According to G₀W₀@r²SCAN, Hf8O15 in P1 has a computed G0W0 band gap to which the spectrum is shifted of 2.93 eV and a computed G₀W₀ quasiparticle band gap of 2.93 eV.